Relaxed structures from a DFT study of the C40 TaSi2(0001) / 7 atomic planes of N-terminated rock-salt TiN(111) / C40 TaSi2(0001) junction

They can include metastable forms and reference structures, such as a clean host or a free molecule. Learned potentials proposed many of the starting structures, and made any amorphous part.

One of the parted halves (30 Si and 15 Ta atoms), relaxed in r2SCAN with the first 18 atoms held:
45
Lattice="8.1548 0 0 -4.0774 7.0623 0 0 0 42" pbc="T T F"
Si 0.741 1.177 6.5
Si 3.336 1.177 6.5
Ta 6.116 1.177 6.5
Si -0.741 3.531 6.5
Ta 2.039 3.531 6.5
Si 4.819 3.531 6.5
Ta -2.039 5.885 6.5
Si 0.741 5.885 6.5
Si 3.336 5.885 6.5
Ta 4.077 0 8.698
Si 1.39 0.054 8.698
Si 2.687 2.3 8.698
Ta 0 2.354 8.698
Si 5.467 2.408 8.698
Si -1.39 4.655 8.698
Ta 4.077 4.708 8.698
Si 1.39 4.762 8.698
Si 2.687 7.009 8.698
Ta 0 0 10.903
Si 2.695 0.049 10.906
Si 1.383 2.305 10.906
Si -1.382 2.403 10.906
Ta 4.078 2.354 10.904
Ta 0 4.708 10.904
Si 5.46 4.66 10.906
Si 2.695 4.757 10.905
Si 1.383 7.013 10.906
Si 0.752 1.178 13.122
Si 3.327 1.175 13.123
Ta 6.116 1.176 13.098
Si -0.75 3.529 13.125
Ta 2.039 3.53 13.096
Si 4.83 3.532 13.122
Ta -2.037 5.885 13.097
Si 0.752 5.886 13.124
Si 3.327 5.883 13.121
Ta 4.08 0.002 15.225
Ta 0.002 2.351 15.226
Ta 4.08 4.709 15.222
Si 6.818 0.031 15.392
Si 5.425 2.324 15.395
Si 2.745 2.391 15.391
Si -1.343 4.745 15.397
Si 1.346 4.667 15.398
Si -2.741 7.025 15.394

One of the parted halves (28 N, 30 Si, 15 Ta and 21 Ti atoms), relaxed in r2SCAN with the first 18 atoms held:
94
Lattice="8.1548 0 0 -4.0774 7.0623 0 0 0 42" pbc="T T F"
Si 3.139 0.294 32.362
Ta 5.826 0.347 32.362
Si 0.359 0.401 32.362
Si -0.938 2.648 32.362
Ta 1.749 2.701 32.362
Si 4.436 2.755 32.362
Si 3.139 5.002 32.362
Ta -2.329 5.056 32.362
Si 0.359 5.109 32.362
Si 1.007 1.524 34.561
Ta 3.788 1.524 34.561
Si 6.568 1.524 34.561
Ta -0.29 3.878 34.561
Si 2.49 3.878 34.561
Si 5.085 3.878 34.561
Si -1.587 6.233 34.561
Si 1.007 6.233 34.561
Ta 3.788 6.233 34.561
N 4.092 0.002 17.159
N 1.184 1.014 17.158
N 6.426 2.024 17.155
N 3.508 3.029 17.16
N 0.599 4.037 17.165
N -2.315 5.049 17.16
N 2.928 6.055 17.162
Ti 7.592 0.675 17.843
Ti 4.679 1.685 17.84
Ti 1.762 2.691 17.862
Ti -1.15 3.708 17.859
Ti 4.094 4.708 17.853
Ti 1.177 5.719 17.855
Ti -1.732 6.728 17.864
N 5.839 0.343 19.402
N 2.918 1.345 19.406
N 0.014 2.347 19.401
N 5.261 3.358 19.395
N 2.352 4.377 19.406
N -0.564 5.386 19.394
N -3.477 6.399 19.399
Ti 6.425 2.015 20.443
Ti 1.15 1.017 20.496
Ti 3.52 2.994 20.5
Ti 0.595 4.066 20.537
Ti -2.321 5.047 20.527
Ti 2.953 6.007 20.474
Ti 0.016 7.045 20.479
N 7.597 0.674 21.707
N 4.674 1.69 21.702
N 1.762 2.687 21.744
N -1.148 3.691 21.717
N 4.083 4.717 21.716
N 1.172 5.719 21.713
N -1.717 6.728 21.729
Ti 5.84 0.34 22.841
Ti 5.278 3.378 22.908
Ti 2.381 4.386 22.928
Ti 2.908 1.335 22.954
Ti 0.004 2.394 22.963
Ti -0.565 5.365 22.999
Ti -3.478 6.382 22.99
N -2.322 5.037 23.854
N 4.119 0.121 24.118
N 1.12 1.073 24.061
N 6.474 1.96 24.071
N 3.517 2.911 24.098
N 0.639 4.096 24.114
N 2.88 6.018 24.127
Ta 1.716 2.734 25.552
Si 3.217 0.138 25.715
Ta 5.874 0.293 25.655
Si 0.551 0.421 25.722
Si -1.143 2.592 25.713
Si 4.39 2.899 25.711
Si 3.087 5.115 25.742
Si 0.452 5.004 25.761
Ta -2.316 5.053 25.894
Si 1.036 1.548 27.913
Ta 3.785 1.527 27.88
Si 6.555 1.5 27.926
Si 2.476 3.864 27.947
Ta -0.303 3.865 27.955
Si 5.084 3.885 28.027
Si -1.581 6.233 28.032
Si 1.013 6.241 27.969
Ta 3.797 6.242 27.96
Si 4.432 0.309 30.142
Si 3.141 2.744 30.139
Ta 1.748 0.359 30.174
Si 7.224 0.395 30.163
Si 0.355 2.65 30.157
Ta 5.828 2.69 30.168
Si 4.421 5.007 30.168
Si -0.922 5.102 30.167
Ta 1.749 5.054 30.174
